DFT results

IrCa4O6 (R-3c, no. 167), silver replacing iridium (Ag_{Ir}), site fraction 1/4 | DFT-PBEsol (remark: doubtful: the cell isn't fully relaxed) | energy of substitution 2.93 eV
Al4Mg8Ba (I4/mmm, no. 139), neutral antisite aluminum on the magnesium sublattice (Al_{Mg}) (10-fold site), relative to the pure elements, supercell of 52 atoms | DFT-PBEsol | formation energy -0.03 eV
AuCu3-type Pb3U, neutral antisite lead on the uranium sublattice (Pb_{U}), 32 atoms per supercell | TM (remark: not the ground state) | average DOS within approximately ±0.4 eV of the Fermi level 1.833 states/eV per atom | spin polarisation of the electronic states near the Fermi level 64.28 % | total magnetization of the cell 19.01 Bohr magnetons | maximum local spin moment 2.522 Bohr magnetons
Zn3Ag4 (P6/mmm, no. 191) | PET-MAD-S 1.6 (machine-learned potential) | elastic stiffness c44 6.39 GPa | ν_VRH 0.381